Simulation summary

- hexagonal CsMo3S3 (space group P6_3/m, hexagonal), antimony substituting for molybdenum, 1 in 12: SOGGA substitutional energy 3.54 eV
- tetragonal Y2Zn2Al (space group P4/mbm, tetragonal): DFT (PBEsol) (remark: without LO-TO splitting) highest Γ-point phonon frequency 223 cm⁻¹
- trigonal MgCdZn6O8 (space group P3m1, trigonal), neutral missing zinc atom (site 2 of 2), 32-atom cell: SCAN+rVV10 net magnetic moment of the simulation cell (spin only) 1.998 μ_B, maximum local spin moment 0.454 μ_B
- Cs2ZnSnTe4 (space group I-42m), (100) surface, 13.5 Å film: DFT (r2SCAN) ionization potential 5.33 eV
- tetragonal Zn2SiO4 (space group I-42d, tetragonal), selenium substituting for zinc, 1 in 12: hybrid DFT (HSE06) a-axis lattice constant 7.118 angstrom, lattice constant c 6.483 angstrom, relative variation of the volume per atom 2.671 %
- tetragonal VRu4Si3 (space group P4/mmm, tetragonal): PBEsol+DMFT maximum long-time d-shell magnetic moment in the paramagnetic phase 0.962 μ_B, largest instantaneous d-shell magnetic moment 1.966 μ_B
- rhombohedral Zn2In2S5 (space group R3m, rhombohedral), silver substituting for zinc (site 1 of 2), 1 in 8: r2SCAN+D3(BJ) (remark: doubtful: the moment doesn't fit the electron count, so bands are partly filled on this k-mesh) net magnetic moment of the simulation cell (spin only) 0.555 μ_B, maximum local spin moment 0.173 μ_B
- monoclinic Sc2Bi2Sb2Te9 (space group Cm, monoclinic), free-standing 2D crystal, 2 layers: rVV10 direction-averaged hole mass mh (harmonic mean) 0.575 m_0
- monoclinic Ca2Cu8Al15Pb (space group C2, monoclinic): DFT (LDA) density of electronic states g(E) within roughly 0.4 eV on either side of the Fermi level 0.260 states/eV per atom
- monoclinic GeSi5 (space group P2_1/m, monoclinic): hybrid DFT (HSE06) ΔEf 0.01 eV atom⁻¹
- xifengite (Fe5Si3), copper substituting for iron (8-fold site), 1 in 20: DFT (r2SCAN) a-axis lattice constant 6.709 angstrom, lattice constant c 4.675 angstrom, average bond length at the dopant site (8 nearest neighbors) 2.400 angstrom, relative variation of the volume per atom 0.176 %
- cubic LiScPdSn (space group F-43m, cubic), lead substituting for tin, 1 in 8: MACE-MPA-0 (machine-learned potential) substitutional energy 0.73 eV
- tetragonal La2MnPt9 (space group P4/mmm, tetragonal): WC density of electronic states g(E) within roughly 0.4 eV on either side of the Fermi level 0.695 states/eV per atom, spin polarization near the Fermi level 11.23 %, maximum local spin moment 3.986 μ_B
- CaFe3O4 (space group Pm-3m): PET-OMat-S (machine-learned potential) bulk modulus 127 GPa
- monoclinic Pb7SSe4Te2 (space group C2/m, monoclinic), neutral missing selenium atom (site 1 of 2), 42-atom cell: DFT (r2SCAN) average nearest-neighbor outward relaxation at the defect site -0.142 angstrom, largest displacement magnitude among host-lattice atoms 0.404 angstrom
- tetragonal YCuSi (space group P4/nmm, tetragonal), indium substituting for silicon, 1 in 8: DFT (r2SCAN) substitutional energy 0.96 eV